Computed values

* Na2HgSnS4 [I-42m]: r²SCAN density 3.80 g/cm³, energy above competing phases 56 meV/atom, cohesive energy 2.99 eV/atom